Task: estimate the HSE06 result for a Cl-on-C substitution neighboring an As-on-Si substitution in 4H-silicon carbide (4H polytype, charge +1, spin 1/2, on the hexagonal site of C and the hexagonal site of Si, about Cs symmetry, nucleus: C with 4 Si at 1.86 to 1.89 Å, 4.39 Å from the atom with the most spin, mean of 2 alike).
Answer: smallest-magnitude principal value of the ¹³C hyperfine tensor 22.9 MHz, intermediate-magnitude principal value of the ¹³C hyperfine tensor 23.0 MHz, A(¹³C) principal value (largest in magnitude) 26.1 MHz and core-polarization contribution to the ¹³C isotropic hyperfine coupling constant -0.46 MHz

Q: What does HSE06 give for Mo on C's site in C (Fd-3m) (charge +1, spin 1/2, about C2v symmetry, nucleus: C with 4 C at 1.50 to 1.56 Å, 2.57 Å from the atom with the most spin, mean of 4 alike)?
A: The smallest-magnitude principal value of the ¹³C hyperfine tensor is 25.8 MHz, the intermediate-magnitude principal value of the ¹³C hyperfine tensor is 26.0 MHz, the A(¹³C) principal value (largest in magnitude) is 33.3 MHz and the core-polarization contribution to the ¹³C isotropic hyperfine coupling constant is -1.53 MHz.